Calculated properties

rhombohedral Ag3 Fr1 Rb2 Sb2 in R3̄m | PET-MAD-S 1.6 (machine-learned potential) (remark: without LO-TO splitting) | highest optical phonon frequency at Γ 194 1/cm
orthorhombic Ag1 S2 Se1 Sr1 Y1 in Cmcm | AM05 | electron band mass 0.78 m_0
trigonal N2 Ta1 V1 in P321 | PET-OMAD-S (machine-learned potential) | C44 186.5 GPa | ν_VRH 0.262 | polycrystalline longitudinal sound velocity 7.029 km/s | polycrystalline shear wave velocity 3.993 km/s | Debye temperature derived from elastic moduli 607.9 K
cubic As1 Ba2 La1 O6 in Fm3̄m | PET-OMat-S (machine-learned potential) | mean atomic volume 15 A^3/atom